Simulation summary

compound  space group  case  experimental value  functional  remark  result
(111) cubic Al3 Cu1 surface  Pm-3m  film thickness 4.5 Å  -  PET-OMat-S (machine-learned potential)  -  specific surface energy 0.74 J/m^2
trigonal titanium dioxide (TiO₂)  P3₂21  -  TiO2 (phase not stated): formation enthalpy -218 kcal/mol (298 K)  PBE  -  formation energy -3.00 eV per atom
triclinic Hf2 S1 Se4 Sn2 Te3  P1  -  -  r2SCAN  -  volumetric mass density 5.171 g cm⁻³; average nearest-neighbor distance 2.548 Å; unit cell dimension a 6.942 Å; lattice parameter b 7.103 Å; lattice parameter c 8.847 Å; mean S–neighbor distance (2 nearest neighbors) 2.410 Å
ScCu2InO4  C2/m  (010) surface, 8.1 Å film  -  HSEsol  -  E_vac − E_VBM 5.18 eV
tetragonal Co1 Ni1 Pt1  P4/nmm  -  -  SevenNet-0 (machine-learned potential)  -  formation energy 0.04 eV per atom
cubic magnesium silver antimonide (MgAgSb)  F-43m  -  -  PBE+D3(BJ)  -  DOS near E_F (about ±0.2 eV) 0.168 states/eV per atom; mean carrier speed at the Fermi energy 7.316 10⁵ m/s
(110) monoclinic B8 Mn1 V1 surface  P2/m  film thickness 7.4 Å  -  MACE-MPA-0 (machine-learned potential)  -  specific surface energy 2.23 J/m^2
trigonal Ga1 In1 N3 Sc1  P3m1  O-on-N substitution (ON) (next to 3 Ga and 3 Sc), dopant: O, 8.33%  -  PW91  -  theoretical widest gap in the density of states around E_F 1.549 eV; theoretical occupied-unoccupied gap 0.000 eV
trigonal Al2 C2 Ti1 V3  P3m1  Cd-on-Al substitution (Cd_Al) (next to 6 Al and 6 V), 1 in every 8 substituted  -  PBEsol  -  DOS near E_F (about ±0.4 eV) 0.502 states/eV per atom
(110) half-Heusler TaFeSb surface  F-43m  film thickness 6.3 Å  -  MACE-MPA-0 (machine-learned potential)  -  specific surface energy 1.67 J/m^2
GaAlSbBi  R3m  -  -  MACE-MPA-0 (machine-learned potential)  without LO-TO splitting  maximum zone-center phonon frequency (no LO-TO splitting) 268 cm-1
Bi2 Se2 Te1  -  2D form  -  PBE  -  E_vac − E_VBM 5.95 eV
rock-salt NbC  Fm-3m  O substituting for C, 1 in 16  -  PBEsol  -  ΔE_sub -3.11 eV
tetragonal Ag1 Cl2 Na1  P4/mmm  -  -  PBEsol  -  orientationally averaged effective hole mass (harmonic average) 0.651 m0
(110) tetragonal Co1 Cu2 surface  I4/mmm  film thickness 3.5 Å  -  r2SCAN  -  total magnetic moment per atom 0.63 μB per atom
CuCrO2  C2/m  neutral Cu vacancy, 32-atom cell  -  vdW-DF-cx  doubtful: the moment doesn't fit the electron count, so bands are partly filled on this k-mesh  total magnetic moment per cell 0.873 μ_B; maximum site-projected spin moment 2.573 μ_B
Co1 Ti1  -  slab cut parallel to the (110) plane, thickness of about 8 Å, with substitution of the outermost Ti by Mn  -  PBEsol  -  average nearest-neighbor distance 2.410 Å; out-of-plane distance between the outermost atoms 6.104 Å; substituent–host nearest-neighbor distance in the film 2.517 Å
wurtzite aluminum nitride  -  neutral Al self-interstitial (Alᵢ), N-rich chemical potentials, 36 atoms per supercell, biaxial ε_∥ = -1.5% in (0001)  -  PBE  -  E_form 12.71 eV
triclinic ordered In₀.₅Ga₀.₅As  P1  neutral In-on-Ga antisite defect (InGa) (site 1 of 3), 24 atoms per supercell, pure elements as reference  -  SCAN  doubtful: it includes the strain energy of another functional's geometry  E_form 0.18 eV
CuPt-type In₀.₅Al₀.₅P  -  -  -  PET-MAD-S 1.6+D3(BJ) (machine-learned potential)  -  formation energy -0.51 eV per atom
(11-20) trigonal C1 Mo1 Ti1 surface  P3m1  film thickness 7.5 Å  -  PBE  -  specific surface energy 2.95 J/m^2
AlB2N3  Cm  neutral N vacancy (next to 2 B), 30-atom cell  -  PBE  -  largest host-atom relaxation distance 0.448 Å
orthorhombic ruthenium diboride (RuB₂)  Pmmn  (100) surface plane, film thickness 4.3 Å  -  MACE-MPA-0 (machine-learned potential)  -  specific surface energy 2.41 J/m^2
TiGeSi  F222  Ga substituting for Ge, 1 in 12  -  MACE-MPA-0 (machine-learned potential)  -  ΔE_sub 0.15 eV